Calculated properties

Compound & Symmetry & System & expt. & Theory & Remark & Result \\
\hline
PdK$_{2}$F$_{4}$ & I4/mmm, tetragonal & (001) plane strained biaxially by -1% & - & GGA-PBE & - & calculated E$_{gap}$ 0.00 eV \\
Cd$_{2}$K$_{3}$Cl$_{7}$ & I4/mmm, tetragonal & - & - & LDA & - & V/N 27.2 Å³ per atom \\
CuAu-I ordered InGaAs2 & P-4m2 & +1.6% biaxial strain in the (001) plane & - & LDA & - & V/N 25.2 Å³ per atom \\
GeTiO3 & Pm-3m & - & - & GGA-PBEsol & - & lowest ω$_{opt}$(Γ) (< 0 if imaginary) -242.4 cm-1 \\
GaInPSb & R3m, rhombohedral & - & - & PBE+D3 & - & electronic density of states near the Fermi level (within about 0.2 eV) 0.149 states/eV per atom \\
C15 Ir$_{2}$La & - & under uniaxial strain of +2.4% in the [110] direction, other dimensions fixed & - & GGA-PBE & doubtful & electronic density of states near the Fermi level (within about 0.2 eV) 0.585 states/eV per atom \\
Cu$_{4}$RbS$_{3}$ & P4/mmm, tetragonal & - & - & PET-OMat-S (machine-learned potential) & - & V/N 18.3 Å³ per atom \\
FeMn$_{2}$Te$_{3}$ & R-3c, rhombohedral & (0001) plane strained biaxially by -3% & - & GGA-PBEsol & - & electronic density of states near the Fermi level (within about 0.4 eV) 1.166 states/eV per atom; spin polarisation near the Fermi level -38.42 %; max. atomic spin moment m$_{s}$ 2.656 μ_B; mean in-plane stress (negative in compression) -3.938 GPa \\
MoCrN & P4/nmm & - & - & WC & doubtful: it includes the strain energy of another functional's geometry & E$_{form}$ -0.52 eV/atom \\
SnMg$_{4}$SiO$_{8}$ & P2/m, monoclinic & - & - & MACE-MPA-0 (machine-learned potential) & - & incompressibility 144 GPa \\
ZnHgCd$_{2}$Se$_{4}$ & P3m1, trigonal & - & - & Stillinger-Weber (force field) & - & lowest ω$_{opt}$(Γ) (< 0 if imaginary) 39.93 cm-1 \\
ZrGeSiO6 & P2 & at 5 GPa & - & GGA-PBE & - & V/N 17.6 Å³ per atom \\
CSnO$_{4}$ & P2$_{1}$, monoclinic & - & - & GGA-PBE & - & G$_{H}$ 35.49 GPa; E$_{Hill}$ 89.12 GPa; isotropic Poisson ratio (VRH) 0.256; longitudinal sound velocity v$_{l}$ (polycrystalline) 4.894 km/s; transverse wave speed c$_{T}$ in a polycrystalline solid 2.805 km/s \\
CsCl-type PdLi & - & - & - & SevenNet-l3i5 (machine-learned potential) & - & incompressibility 61 GPa \\
TiMoS$_{4}$ & P-4m2, tetragonal & - & - & PET-OMat-S (machine-learned potential) & - & E$_{form}$ -0.55 eV/atom \\
Ni$_{2}$FeCrP$_{2}$ & P-62m, hexagonal & (0001) plane strained biaxially by -3% & - & GGA-PBE & - & (0001) out-of-plane strain 3.107 % \\
Sc3GaGe & Pm-3m & - & - & PBE+rVV10L & - & G$_{H}$ 37.83 GPa; E$_{Hill}$ 93.65 GPa; elastic constant C$_{11}$ 173.5 GPa; elastic constant C$_{12}$ 2.55 GPa; elastic constant C$_{44}$ 20.35 GPa; isotropic Poisson ratio (VRH) 0.238 \\
Zn$_{2}$SSe & P3m1, trigonal & (0001) plane strained biaxially by +2.25% & - & Stillinger-Weber (force field) & - & V/N 22.0 Å³ per atom \\
Si2N2O & Cmc21 & +4.5% shear strain between [001] and [100] & - & GGA-PBE & - & average nearest-neighbor distance 1.677 Å; shortest O–X distance (X in the first shell) 1.639 Å; maximum distance from O to its first-shell neighbors 1.641 Å \\
MgS$_{2}$ & R-3m, rhombohedral & C2/m starting geometry & - & PBE+D3(BJ) & - & V/N 20.6 Å³ per atom \\
rock salt ScSb & - & - & - & r²SCAN & - & total DOS at the Fermi energy 0.144 states/eV per atom; G$_{H}$ 41.58 GPa; E$_{Hill}$ 104.2 GPa; elastic constant C$_{11}$ 160.0 GPa; elastic constant C$_{12}$ 25.77 GPa; elastic constant C$_{44}$ 29.87 GPa \\
BAl$_{2}$AsSb$_{2}$ & Cm, monoclinic & - & - & WC & doubtful: it includes the strain energy of another functional's geometry & E$_{form}$ 0.01 eV/atom \\
Pd & Fm-3m, cubic & (110) plane strained biaxially by -2% & unstrained Pd (Fm-3m): density = 11.9 g/cm³ & GGA-PBEsol & - & volumetric mass density 12.34 g/cc; average nearest-neighbor distance 2.684 Å; shortest Pd–X distance (X in the first shell) 2.684 Å; maximum distance from Pd to its first-shell neighbors 2.811 Å; (110) out-of-plane strain 2.644 % \\
MnAs & Pnma, orthorhombic & (001) plane strained biaxially by -1% & unstrained MnAs (P63/mmc): density = 6.17 g/cm³ (powder, 293 K) & GGA-PBEsol & - & lattice parameter a 5.366 Å; lattice parameter b 3.339 Å; c lattice constant 6.019 Å; volumetric mass density 7.999 g/cc; average nearest-neighbor distance 2.329 Å; shortest As–X distance (X in the first shell) 2.329 Å \\
Ta2Se3 & P21/m & - & - & PET-MAD-S 1.6 (machine-learned potential) & - & E$_{form}$ -0.87 eV/atom \\
Ta3NbC4 & Cmmm & - & - & revPBE & doubtful: it includes the strain energy of another functional's geometry & relative energy vs. I4/mmm ordering -1.403 meV/atom \\
hexagonal BN & - & (0001) plane strained biaxially by +1.5% & unstrained BN (hexagonal, P63/mmc): band gap = 5.96 eV & r²SCAN+rVV10 & - & calculated E$_{gap}$ 3.98 eV \\
Ni$_{6}$PtMn & Pmm2, orthorhombic & - & - & r²SCAN & - & electronic density of states near the Fermi level (within about 0.2 eV) 1.076 states/eV per atom; spin polarisation near the Fermi level -71.56 %; max. atomic spin moment m$_{s}$ 3.701 μ_B \\
TiTaMo2 & P4/mmm & - & - & GGA-PBEsol & - & basal-plane ρλ 4.845 10⁻¹⁶ Ω m²; (ρλ)_c 4.974 10⁻¹⁶ Ω m² \\
sarcopside-type Ni$_{3}$P$_{2}$O$_{8}$ & - & - & - & HSE06 & - & max. atomic spin moment m$_{s}$ 1.757 μ_B \\
Ba2TiRuO6 & Amm2 & +1.5% biaxial strain in the (001) plane & - & GGA-PBE & - & V/N 13.4 Å³ per atom \\
GaTh & Pnma, orthorhombic & - & - & r²SCAN & - & E$_{form}$ -0.61 eV/atom \\